We ran DFT-r2SCAN on the Cd_C defect in MoC (molybdenum monocarbide) (No. 187) (remark: not checked against measurements) and found that its defect formation energy of dissolved Cd, carbon chemical potential from diamond, Cd from its bulk is 9.75 eV.
When the Li_Al defect in Ti2AlN (No. 194) is calculated with DFT-r2SCAN (remark: not checked against measurements), the heat of solution of lithium (references: bulk Li and bulk Al) is 1.65 eV.
We ran optB86b-vdW on r2SCAN geometries on an interstitial vanadium atom in TaN (tantalum mononitride) (No. 187) (remark: not checked against measurements) and found that its solution energy of V relative to bulk V is 9.28 eV.
We ran optB86b-vdW on r2SCAN geometries on the Ni_Mo defect in MoP (molybdenum monophosphide) (No. 187) (chemical-potential range limited by precipitation of the pure elements or by vacancies forming spontaneously, without other compounds as competing phases) (remark: not checked against measurements) and found that its dissolution energy of Ni from bulk Ni (Mo-rich) is 1.52 eV and its dissolution energy of Ni from bulk Ni (P-rich) is 0.15 eV.
When the Sn_Ti defect in TiSi2 (titanium disilicide) (No. 63) (chemical-potential range limited by precipitation of the pure elements or by vacancies forming spontaneously, without other compounds as competing phases) is calculated with RPBE on r2SCAN geometries (remark: not checked against measurements), the dissolution energy of Sn from bulk Sn (Ti-rich) is 5.56 eV and the dissolution energy of Sn from bulk Sn (Si-rich) is 4.18 eV.
We ran DFT-r2SCAN on the Sb_Ti defect in Ti5Si3 (pentatitanium trisilicide) (No. 193) (most stable of the symmetry-inequivalent sites, chemical-potential limits from the pure elements or the onset of spontaneous vacancies, other compounds neglected) (remark: not checked against measurements) and found that its dissolution energy of Sb from bulk Sb (Ti-rich) is 2.90 eV and its dissolution energy of Sb from bulk Sb (Si-rich) is 1.59 eV.
We ran PBEsol on r2SCAN geometries on the Ir_Al defect in ScAl (No. 221) (chemical-potential range limited by precipitation of the pure elements or by vacancies forming spontaneously, without other compounds as competing phases) (remark: not checked against measurements) and found that its dissolution energy of Ir from bulk Ir (Sc-rich) is -2.01 eV and its dissolution energy of Ir from bulk Ir (Al-rich) is -1.07 eV.
When the Cr_Al defect in TiAlN2 (No. 141) (chemically ordered alloy) is calculated with optB86b-vdW on r2SCAN geometries (remark: not checked against measurements), the heat of solution of chromium (references: bulk Cr and bulk Al) is 0.90 eV.